Calculated properties

At the DD-r2SCANH level, YWN3 (space group C2/c) (at 2.5 GPa) shows a computed band gap Eg of 3.65 eV.
According to PBEsol, Ru₆CoAl (space group Pm-3) (remark: doubtful) has a total magnetic moment per atom of 0.26 μB/atom.
At the r2SCAN level, Zr₂PdSi₂ (space group Immm) (under uniaxial strain of +2% in the [010] direction) shows an average volume per atom of 17.1 Å^3/atom.
At the r2SCAN level, Cs₂GeCl₃Br (space group I4mm) (in the Cs₂SnCl₃Br lattice) shows a me* of 0.36 m_0.